First-principles data

## Cu2CeSiGe (space group I4mm, #107), (100) in-plane biaxial strain of -0.8%
DFT (PBEsol) results
E_strain: 1.330 meV/atom
mean in-plane stress (negative in compression): -1.986 GPa